Task: estimate the r²SCAN+rVV10 result for tetrakis(dimethylamido)titanium adsorbed on a full inhibitor layer of butanethiol (bound by BuSH + OH* → C4H9S* + H2O; 2.7 per nm²), less one molecule per cell, on amorphous TiO2 with 4.1 OH per nm² (1.46 nm² cell) (remark: one patch of a glass that a learned potential made).
Answer: shortest distance from the molecule's Ti to an inhibitor's S 2.66 Å, d(N_ads–Ti_surf), shortest 2.13 Å, height of the precursor's Ti relative to the undisturbed layer's topmost non-H atom 0.5 Å and net Bader charge on the adsorbed molecule 0.14 e